Calculated properties

diamond cubic Si (space group Fd-3m), Bi on Si's site next to interstitial Cl, net spin 1 μB at charge +1 and 0 μB at charge 0 by HSE06 hybrid DFT (remark: it has rearranged away from the named sites; one charge is never the lowest (negative U); the pair isn't bound at some charges; such barriers missed their lab check, and real ones can be far lower) => Marcus barrier height for electron trapping at the defect with charge +1 0.59 eV, Marcus barrier height for hole trapping at the defect with charge 0 0.20 eV
hexagonal GaN, Ta at an interstitial site, total magnetic moment 1 μB for q = +2 and 0 μB for q = +1, metastable configuration at q = +1 by r2SCAN meta-GGA (remark: the same atoms are lower as another defect; one charge would lose its carrier to a band; one vibration describes it poorly; from an extrapolated curve; such barriers missed their lab check, and real ones can be far lower) => Marcus barrier height for electron trapping at the defect with charge +2 0.27 eV, Marcus barrier height for hole trapping at the defect with charge +1 1.56 eV
beta-Ga2O3, S–vacancy defect pair (S_O–Va_O), O sites: CN = 3 to Ga, d_avg = 1.91 Å, and CN = 3 to Ga, d_avg = 1.87 Å, M = 1 μB (q = +1), 0 μB (q = 0), metastable at q = +1 by r2SCAN meta-GGA (remark: one charge is never the lowest (negative U); the host also self-traps holes; such barriers missed their lab check, and real ones can be far lower) => Marcus barrier height for hole trapping at the defect with charge 0 0.00 eV
zinc-blende GaAs (space group F-43m), N–vacancy defect pair (N_As–Va_As), spin magnetic moments of 0 and 1 μB in charge states +1 and 0, respectively by HISS (remark: one charge is never the lowest (negative U); such barriers missed their lab check, and real ones can be far lower) => Marcus barrier height for electron trapping at the defect with charge +1 0.01 eV, classical activation energy for hole capture at charge 0, from the CC diagram 0.20 eV, Marcus barrier height for hole trapping at the defect with charge 0 0.09 eV
hexagonal La2O3 (space group P-3m1), vanadium (V, which isn't a vacancy) on La's site, net spin 1 μB at charge +1 and 2 μB at charge 0 by DD-r2SCAN (remark: such barriers missed their lab check, and real ones can be far lower) => Marcus barrier height for electron trapping at the defect with charge +1 0.29 eV
β-Si3N4 (space group P63/m), Al on Si's site next to Si on N's site, on the N site with 3 Si neighbours at a mean 1.73 Å, net spin 1 μB at charge +3 and 0 μB at charge +2, in a metastable form at charge +3 by r2SCAN meta-GGA (remark: it has rearranged away from the named sites; one charge is never the lowest (negative U); one charge would lose its carrier to a band; from an extrapolated curve; such barriers missed their lab check, and real ones can be far lower) => Marcus barrier height for hole trapping at the defect with charge +2 0.49 eV
alpha-quartz SiO2 (space group P3221), C–vacancy defect pair (C_Si–Va_O), total magnetic moment 0 μB for q = -2 and 1 μB for q = -3, metastable configuration at q = -2 by DD-r2SCAN (remark: it has rearranged away from the named sites; an unsure charge correction; one vibration describes it poorly; from an extrapolated curve; such barriers missed their lab check, and real ones can be far lower) => Marcus barrier height for electron trapping at the defect with charge -2 0.37 eV
4H-SiC (space group P63mc), Ti–H defect pair (Ti_Si–H_i), k configuration on the Si sublattice, M(q = +1) = 0 μ_B, M(q = 0) = 1 μ_B by HISS (remark: one charge is never the lowest (negative U); one vibration describes it poorly; such barriers missed their lab check, and real ones can be far lower) => Marcus barrier height for electron trapping at the defect with charge +1 0.21 eV